DFT results

compound & symmetry & system & theory & E_f [eV/atom] \\
\hline
YGaSc4N6 & P2/c & 2 + 2 superlattice & PBE & -1.51 \\